Computed values

Ga2Al3P2Sb3 (R3m) by GGA-PBEsol (remark: without LO-TO splitting) => ω_max(Γ) 374 1/cm
Cd3 S1 Se4 Sn2 (R3m, No. 160), fixed Sn2Ge3SSe4 cell by GGA-PBEsol (remark: without LO-TO splitting) => ω_max(Γ) 210 1/cm